DFT results

An O atom (neighbours Ga at 1.88 Å (which has 3 O), Zn at 1.96 Å (4 O), In at 2.24 Å (5 O), Zn at 2.31 Å (4 O); 2.24 Å from the defect) at an O vacancy (charge 0; the missing O was bonded to 2 In, 1 Ga and 1 Zn; nearest metals Ga at 1.5 Å, In at 1.9 Å, Zn at 2.0 Å, In at 2.6 Å and Ga at 3.0 Å) in a-InGaZnO (In:Ga:Zn = 3:1:2) (broadening = 1 eV, energy calibrated to expt. ZnO peak) was studied in r²SCAN with half a core hole (remark: not checked against measurements; a learned potential made the glass), where its O K-edge absorption intensity at the top of peak 1 of 3 (as a cross section) equals 1.02 Mb, its O K-edge absorption cross section at the 2nd of 3 peaks equals 1.28 Mb and its O K-edge NEXAFS cross section at the 3rd of 3 maxima equals 0.55 Mb. Sc-doped antipolar orthorhombic Pbca ZrO2 with 6.25% Sc on the cation sites and 1.56% charge-compensating O vacancies on the O sites (εxx = εyy = -2% referred to the polar phase's (001) plane, this phase's own lowest-energy orientation, one SQS realization, Zr30Sc2O63) was studied in PBEsol (remark: not checked against measurements), where its ΔE relative to the polar Pca2_1 film equals -37.6 meV per formula unit. Ga_N in hexagonal GaN (net magnetization 2 μB (q = +2), 3 μB (q = +1)) was studied in r²SCAN (remark: such values missed their lab check), where its luminescence band width at 0 K for capture of an electron by the defect with charge +2 equals 0.40 eV. layer of H adatoms on the Si-terminated (111) surface of CoSi2 (cell cross-section 1.12 nm^2) was studied in RPBE//rev-vdW-DF2 (remark: not checked against measurements; lies above a mixture of thinner and denser layers in rev-vdW-DF2), where its average formation energy per adsorbate at a coverage of 8.1 nm⁻², relative to gas-phase H2 equals -0.18 eV. electron-impact ion-pair formation from gas-phase GeOCl giving GeCl⁺ and O⁻ was studied in B2GP-PLYP-D3(BJ)//ωB97X-D3(BJ) (remark: not checked against measurements), where its thermodynamic threshold energy at 0 K equals 9.83 eV. Within ωB97M(2)//PBE0-D3(BJ), the gas-phase reaction [BaF2]2 → 2 BaF2 (remark: not checked against measurements) is found to have a 298 K dissociation enthalpy of 239.1 kJ mol⁻¹. Within transition-state theory on optB88-vdW//r²SCAN+rVV10, aniline adsorbed on methylated amorphous SiO2 (a model of SiOCH), with 2.8 Si-CH3 and 1.4 OH per nm² (1.45 nm² cell, gas at 10 Pa) (remark: not checked against measurements; one patch of a glass that a learned potential made; the slab may have a lower form) is found to have a log10(equilibrium coverage) of the molecularly adsorbed species at 250 °C, as a fraction of sites and with reactions neglected of -3.4. the reaction in which HF2⁻ cleaves the B–O bond of the borosilicate glass model fragment B(OH)2-OSi(OH)3 in an aqueous medium (plus 3 explicit H2O, etchant conc. 1 M, proceeding associatively) was studied in r²SCAN-D4/SMD//B3LYP-D4 (remark: this method missed its lab check; the change with temperature is unreliable; a lower path may exist), where its log10 k (Eyring, per bond, k in s⁻¹, 80 °C, 1 M etchant) equals 7.4. Ti on Ge's site in diamond-cubic Ge (space group Fd-3m) (neutral, 1e20 defects/cm³) was studied in r²SCAN + T-matrix and Boltzmann transport (remark: this method missed its lab check), where its average phonon-defect scattering rate at 0.5 THz due to the mass difference only equals 0.0013 ns⁻¹, its average phonon-defect scattering rate at 1 THz due to the mass difference only equals 0.022 ns⁻¹, its average phonon-defect scattering rate at 1.5 THz due to the mass difference only equals 0.14 ns⁻¹, its average phonon-defect scattering rate at 2 THz due to the mass difference only equals 1.0 ns⁻¹, its average phonon-defect scattering rate at 3 THz due to the mass difference only equals 4.7 ns⁻¹ and its average phonon-defect scattering rate at 4 THz due to the mass difference only equals 3.1 ns⁻¹. Within r²SCAN+rVV10, an isolated slab with 12 metal-atom layers built from bulk P42/nmc ZrO2 in the (112) orientation (hkl relative to a 3.6 Å × 3.6 Å × 5.2 Å cell, unpassivated) (remark: not checked against measurements) is found to have a distance between cation planes 1 and 2, counting inward from the surface (average of top and bottom faces) of 1.524 angstrom, a distance between cation planes 2 and 3, counting inward from the surface (average of top and bottom faces) of 1.995 angstrom, a distance between cation planes 3 and 4, counting inward from the surface (average of top and bottom faces) of 1.789 angstrom, a distance between cation planes 4 and 5, counting inward from the surface (average of top and bottom faces) of 1.824 angstrom, a distance between cation planes 5 and 6, counting inward from the surface (average of top and bottom faces) of 1.821 angstrom and a distance between cation planes 6 and 7, counting inward from the surface (average of top and bottom faces) of 1.814 angstrom. Li2AuIn (space group F-43m) was studied in RPBE (remark: not checked against measurements), where its SF, summed over both spins equals 29.4 Å⁻², its ⟨vF⟩ equals 10.6 ×10⁵ m/s and its density of states at the Fermi level equals 0.324 states/(eV atom). The reaction BCl3(g) → BCl2* + Cl* (dissociative adsorption) at the two atoms of one dimer (bare Si and bare Si) on otherwise Cl-covered Si(001)-2×1 (2.36 nm² cell) was studied in r²SCAN+rVV10 (remark: this method missed its lab check on barriers; a barrierless path may exist), where its E_act (adsorbed reactants → TS) equals 0.12 eV, its ETS relative to the separated reactants equals -0.20 eV, its energy barrier in the reverse direction equals 2.08 eV and its overall energy barrier (largest rise from any state to a subsequent one) equals 0.12 eV. Within HSE06-D3(BJ)//r²SCAN+rVV10, the reaction [C5H7O2]* + Ru(tmm)(CO)3 → [C5H7O2]Ru(tmm)(CO)2* + CO (Ru(tmm)(CO)3 = tricarbonyl(trimethylenemethane)ruthenium) at a full inhibitor layer of acetylacetone (enol) (bound by Hacac + OH* → C5H7O2* + H2O; 3.1 per nm²) on amorphous Ta2O5 with 4.7 OH per nm² (1.27 nm² cell) (remark: not checked against measurements; one patch of a glass that a learned potential made; the slab has a lower form) is found to have an energy of the adsorbed products relative to the separated reactants of 1.02 eV and an overall reaction energy, separated reactants to separated products of 1.03 eV. Within RPBE on rescaled rev-vdW-DF2 geometries, nitrogen substituted for one silicon atom 1.4 Å beneath the silicon-terminated (011) surface of RhSi with the MnP-type structure (lattice parameters b < a < c, N moves off the lattice site on relaxation) (remark: the same calculation in rev-vdW-DF2 missed its lab check on pure metals) is found to have a formation energy of substitutional N at the Si site relative to NH3(g) − 3/2 H2(g) and Si(s) of 4.11 eV and a ΔE_seg (this site minus the equivalent site at 4.2 Å depth) of -0.81 eV. wurtzite-structure GaN with 45.8% of its cation sites occupied by Sc (no applied stress, one SQS realization with cell contents Ga26Sc22N48) was studied in r²SCAN+rVV10, where its crystal density equals 4.783 g/cc, its effective frequency of polar phonons polarized perpendicular to c equals 537 cm-1 and its effective polar-mode frequency along the c-axis equals 444 cm-1. Within ωB97M-V/SMD//B3LYP-D4 with 12 explicit outer waters plus a DLPNO-CCSD(T) correction found without them, the half-reaction [AuCl(OH)(H2O)2]⁺(aq) + 2 e⁻ → [AuCl(OH)]⁻(aq) + 2 H2O (remark: the method's mean absolute error on like measurements is 0.09 V) is found to have a standard redox potential (vs. SHE) of 1.11 V. Within B3LYP-D4/C-PCM, the second transition state in the aqueous cleavage of the Si-O bond of Si(CH2SiH3)(OH)2-OSiH3 (a cluster model of a low-k film or a silane's monolayer) by OH⁻ (3 further explicit waters, etchant at 1 mol/L, associative path; at this point: Si-O breaks) is found to have an internuclear distance of the scissile Si–O bond to the leaving group of 2.287 angstrom and a magnitude of the imaginary frequency ν‡ of 174 cm-1. Within PBE0-D3(BJ)/SMD//B3LYP-D4, the aqueous cleavage of the Si-C bond of SiF3-CH3 (a cluster model of a low-k organosilicate) by OH⁻ with N(CH3)4⁺ (3 further explicit waters, etchant at 1 mol/L, its parts already together, associative path) (remark: this method missed its lab check; the change with temperature is unreliable) is found to have a log10 k (Eyring, per bond, k in s⁻¹, 80 °C, 1 M preassociated etchant) of -8.5. Within r²SCAN+rVV10, polar orthorhombic (Pca21) HfO2 with Gd on 6.25% of the cation sites, Si on 3.12% of the cation sites and compensating vacancies on 1.56% of the O sites (stress-free, one quasi-random Hf29Gd2SiO63 cell, uniform polarization reversal with the polar and spacer layers swapping roles) (remark: this method missed its lab check; includes an atom's hop to another site; another path to the same state is lower; real films switch at far lower fields) is found to have an Ec (intrinsic, max. path slope, forward) of 14.4 MV/cm and a homogeneous-switching coercive field from the path's steepest slope, backward of 12.2 MV/cm. the gas-phase ion-pair formation e⁻ + SiMe2(vinyl) → SiMe(vinyl)⁺ + CH3⁻ + e⁻ was studied in ωB97M-V//ωB97X-D3(BJ) (remark: not checked against measurements), where its thermodynamic threshold energy at 0 K equals 10.18 eV. Within RPBE, Nb migration by the vacancy mechanism in rock-salt TiN (space group Fm-3m) (path: the lowest for long-range travel, on Ti's site, paired with a vacancy of Ti) (remark: not checked against measurements) is found to have an activation barrier for hopping of 4.33 eV, a migration volume ΔVm = ∂Em/∂P of 7.2 Å^3, a strain derivative of the migration barrier for biaxial strain in the (001) plane (tensile positive), minimum over orientations of -324 meV/%, a rate of change of the diffusion barrier with equibiaxial tensile strain in the (001) plane, highest value over orientations of -109 meV/%, a (∂Em/∂ε)_min over orientations, uniaxial stress along [100], tension positive of -132 meV/% and an upper limit over orientations of the slope of hopping barrier versus tensile strain, uniaxial loading along [100] of 43 meV/%. Within LAK + Boltzmann transport with a constant mean free path, Rh6Sn4B (space group P63/mmc) (r2SCAN structure) (remark: the same calculation in r2SCAN missed its lab check; a component's sign depends on the scattering that is assumed; so anisotropic that a polycrystal's value can lie far from the mean) is found to have a low-field Hall coefficient R0 for H ∥ a at T = 295 K of 8.96 ×10⁻¹⁰ m³/C, a low-field ordinary Hall coeff. (295 K, B ∥ c, n-type negative) of 1.44 ×10⁻¹⁰ m³/C and an ordinary RH at 295 K (low-field limit, directional average, negative if electron-like) of 6.45 ×10⁻¹⁰ m³/C. F on O's site in amorphous In-Ga-Zn oxide (In:Ga:Zn = 3:1:1) (at an O site originally bonded to Ga at 1.85 Å, Ga at 1.95 Å, In at 2.16 Å) was studied in r²SCAN (remark: a learned potential made the glass; not checked against measurements; one site in one model; in a larger cell the conduction band may take its electrons), where its (-/+) transition level below the conduction band equals -1.64 eV. An O atom (bonded to 1 In, 1 Ga and 1 Zn; 4.00 Å from the defect) at interstitial H (charge -1; as a hydroxyl; nearest metals Zn at 2.4 Å, Zn at 2.5 Å, In at 2.6 Å, In at 2.8 Å and In at 3.0 Å) in a-InGaZnO (In:Ga:Zn = 2:1:1) was studied in LAK on r²SCAN geometries (remark: such values missed their lab check; a learned potential made the glass; metals trap two of the electrons, and in HSE06 such forms are almost never as stable as charge +1), where its ¹⁷O NMR quadrupolar coupling parameter C_Q equals 4.43 MHz.